## ordered Hf1.5Zr1.5CN2 (space group No. 6)
LDA results
remark: doubtful: it includes the strain energy of another functional's geometry
ΔEf: -1.81 eV/atom

## cinnabar mercury telluride(10-10) surface, film 5.5 angstroms in thickness
PBE results
ionization energy: 4.33 eV
experiment: HgTe (F-43m): ionisation energy = 5.5 eV (photoelectric threshold)

## Ca8SCl15 (space group No. 8), near pair
PBE+D3(BJ) results
remark: doubtful: the reference from which the result counts may be unsound
pair association energy (negative favors association): -2.767 eV

## SnSi2 (space group I41/amd), (100) surface, 6.1 Å film, hydrogen-capped
HSEsol results
theoretical band gap: 1.52 eV

## SnGe2Si21 (space group Cm)
PET-OMat-S (machine-learned potential) results
bulk modulus K: 79 GPa

## RuCoNi(001) surface (space group No. 11), film 12.3 angstroms in thickness
PBEsol results
density of electronic states g(E) within roughly 0.2 eV on either side of the Fermi level: 1.644 states/eV per atom
DOS spin polarization near EF: -19.75 %
highest spin moment of any atom: 1.594 Bohr magnetons

## InB2Sb3 (space group No. 44)
PBE results
ΔEf: 0.38 eV/atom

## ordered NaCl0.5Br0.5 (space group No. 166), neutral native Na interstitial (Na_i), 28-atom host supercell, chemical potentials taken from the elemental phases
PET-OMat-S (machine-learned potential) results
ΔEf: 1.60 eV

## TaGeSi (space group P3212), (0001) surface, 8.9 Å film
PBE results
density of electronic states g(E) within roughly 0.2 eV on either side of the Fermi level: 0.702 states/eV per atom

## YSc2N3(010) surface (space group No. 12), film 9.9 angstroms in thickness
PBE results
mean nearest-neighbour distance: 2.149 angstrom
extent of the slab's atomic coordinates along the surface normal: 8.277 angstrom
closest atom–atom distance: 2.079 angstrom

## GeSi3C3Sn (space group P3m1)
PBE results
density of electronic states g(E) within roughly 0.4 eV on either side of the Fermi level: 0.151 states/eV per atom

## trigonal barium disilicide(11-20) surface, film 6.1 angstroms in thickness
PBE results
density of electronic states g(E) within roughly 0.2 eV on either side of the Fermi level: 0.562 states/eV per atom

## AlBN2 (space group No. 156)
PBE results
theoretical widest band gap in the vicinity of the Fermi level: 4.222 eV
theoretical ε(lowest unoccupied) − ε(highest occupied): 4.222 eV

## 3R-MoSSe (space group R3m), sheet, 3 layers
LDA results
remark: doubtful
ionization energy: 6.03 eV

## NbNBr (space group P3m1)
SevenNet-l3i5 (machine-learned potential) results
remark: doubtful: it includes the strain energy of another functional's geometry
ΔEf: -0.50 eV/atom

## PdCoOSe (space group R3m)
PBE results
volume per atom: 14.5 Å3/atom

## Cd2MnS3(010) surface (space group No. 44), film 18.1 angstroms in thickness
PBEsol results
theoretical band gap: 0.57 eV

## Rb2MnS2 (space group No. 72)
PBEsol results
highest spin moment of any atom: 4.281 Bohr magnetons

## hexagonal cadmium selenide(10-10) surface, film 11.4 angstroms in thickness
HSE06 results
electron affinity χ: 4.22 eV
experiment: CdSe (P63mc): electron affinity = 4.95 eV (approximate value)

## HfTaO4(11-20) surface (space group No. 166), film 7.1 angstroms in thickness
PBE results
mean nearest-neighbour distance: 2.014 angstrom
extent of the slab's atomic coordinates along the surface normal: 5.639 angstrom
closest atom–atom distance: 1.979 angstrom

## Ti2Mo2CN3(100) surface (space group No. 44), film 4.3 angstroms in thickness
LDA results
density of electronic states g(E) within roughly 0.2 eV on either side of the Fermi level: 0.655 states/eV per atom

## Cu3Sn (space group P63/mmc), (0001) surface, 6.4 Å film
PBEsol results
WF: 4.64 eV

## Sn2GePb (space group No. 156)
PBEsol results
volume per atom: 33.0 Å3/atom

## β-Sn3N4 (space group P63/m), (0001) surface, 6.9 Å film
PBE results
electron affinity χ: 5.10 eV

## CeCu2Ge2(100) surface (space group No. 139), film 4.2 angstroms in thickness
PBE results
net magnetization: 0.17 Bohr magnetons per atom

## Sc2AlN3(001) surface (space group No. 12), film 5.9 angstroms in thickness
r²SCAN results
specific surface energy: 2.13 J m⁻²

## ordered MgTe0.5S0.5 (space group No. 123)
PBE+D3(BJ) results
theoretical band gap: 1.00 eV

## In4Te2SeS (space group P3m1), neutral S vacancy, 32-atom cell
PBE+D3(BJ) results
average displacement of first-nearest-neighbor atoms away from the defect site: -0.305 angstrom
largest displacement magnitude among host-lattice atoms: 0.314 angstrom

## BiSbSeTe2, sheet
r²SCAN results
ionization energy: 5.24 eV

## ordered Hf0.5Zr0.5O2(100) surface (space group No. 65), film 6.8 angstroms in thickness
r²SCAN results
electron affinity χ: 3.12 eV

## ordered GaTe0.5Se0.5 (space group No. 8)
LDA results
remark: doubtful: it includes the strain energy of another functional's geometry
ΔEf: -0.42 eV/atom

## palladium diselenide(100) surface (space group No. 205), film 12.4 angstroms in thickness
PBE results
density of electronic states g(E) within roughly 0.2 eV on either side of the Fermi level: 0.459 states/eV per atom